First-principles data

At the LDA level, orthorhombic PbSi₃O₈ (space group Immm, orthorhombic) (remark: doubtful: it includes the strain energy of another functional's geometry) shows an energy of mixing ΔE_mix (reference states: PbO₂ and SiO₂, both in space group P42/mnm) of 191.3 meV/atom.